Calculated properties

| Formula | Symmetry | Functional | Remark | Energy of mixing from NbSe2 and VSe2 in the P63/mmc structure [meV/atom] |
|---|---|---|---|---|
| NbVSe4 | C2/m | DFT-LDA | doubtful: it includes the strain energy of another functional's geometry | 14.37 |